crystal  system  method  remark  Arrhenius activation energy of molecular desorption (250 °C) [eV]  log10 of the rate constant of molecular desorption in s⁻¹ (150 °C)  log10 of the rate constant of molecular desorption in s⁻¹ (250 °C)  log10 of the rate constant of molecular desorption in s⁻¹ (350 °C)  log10 of the rate constant of molecular desorption in s⁻¹ (450 °C)
OH-terminated amorphous SiO2 (4.1 OH nm⁻²)  1-hexene adsorbed, slab cell with a surface area of 1.45 nm²  transition-state theory on HSE06-D3(BJ)//r2SCAN+rVV10  not checked against measurements; one patch of a glass that a learned potential made; the slab has a lower form  0.71  8.9  10.5  11.6  12.4